Calculated properties

| Crystal | Symmetry | Case | Functional | Calculated band gap [eV] | experiment |
|---|---|---|---|---|---|
| In5AlN3Sb3 | Pm | - | DFT-r2SCAN | 0.00 | - |
| WCoAs | P4/nmm, no. 129 | - | DFT (LDA) | 0.00 | - |
| rhombohedral LaAlO3 | R-3c | - | DFT-r2SCAN | 4.57 | band gap 5.6 eV (perovskite) |
| TaNb<sub>3</sub>VN<sub>5</sub> | R3m, no. 160 | - | TPSS | 0.00 | - |
| α-lead(II) oxide | - | - | GLLB-SC | 2.68 | band gap 1.92 eV (α-PbO litharge, tetragonal) |
| ZrGe<sub>2</sub>SiO<sub>8</sub> | Cmm2, no. 35 | - | DFT-r2SCAN | 3.05 | - |
| ordered PbTe<sub>0.5</sub>S<sub>0.5</sub> | Ima2, no. 46 | - | optB88-vdW | 0.00 | - |
| Cu3Te2 | P4mm | +4.5% biaxial strain in the (001) plane | DFT-PBEsol | 0.00 | - |
| AlPS4 | I222 | - | LDA (VWN) | 2.09 | - |
| Zn<sub>3</sub>GaAlO<sub>6</sub> | R3m, no. 160 | under uniaxial strain of -1.5% in the [0001] direction | DFT-PBEsol | 1.35 | - |
| Al<sub>2</sub>Pb | P-3m1, no. 164 | - | DFT (LDA) | 0.00 | - |
| PbCl2 | Fm-3m | - | GW (G0W0 from PBEsol) | 4.49 | PbCl2 (orthorhombic, Pnma): band gap 4.88 eV (298 K) |